First-principles data

| Compound | Symmetry | Case | Method | Remark | Result |
|---|---|---|---|---|---|
| intermetallic NbCo2 | Fd-3m | - | PBEsol+DMFT | - | largest lasting moment of a d shell in the paramagnet 0.236 μB; largest instantaneous moment of a d shell 1.753 μB |
| intermetallic CoPt2Al4 | R-3m | (0001) facet, film 13.5 angstroms in thickness | r2SCAN+rVV10 | doubtful: it includes the strain energy of another functional's geometry | surface energy 1.71 J/m² |